Simulation summary

1. tetragonal AgScY<sub>2</sub> [P4/mmm, No. 123], (110) facet, 7.4 Å film: r2SCAN+rVV10 theoretical bandgap energy 0.0 eV
2. tetragonal ZnRhRuTi [P4mm, No. 99], (110) facet, 8.6 Å film: hybrid DFT (HSE06) theoretical bandgap energy 0.0 eV